First-principles data

| crystal | space group | system | functional | remark | result |
|---|---|---|---|---|---|
| K2CaCl4 | C2/m | biaxially strained by -1% in the (010) plane | r²SCAN | - | distance from K to its farthest first-shell neighbor 3.597 Å; lattice strain perpendicular to the (010) planes 0.633 % |
| K2LiScI3Br3 | Cm | - | BEEF-vdW | doubtful | harmonic mean of the directional hole effective masses 1.443 m0 |
| SrMgZn2F8 | Cmmm | under biaxial strain of +2.4% in the (001) plane, other dimensions fixed | B1WC | - | computed band gap Eg 6.6 eV |
| Cr3Si-type V3Ni | - | - | HSE | - | E_form -0.1 eV/atom |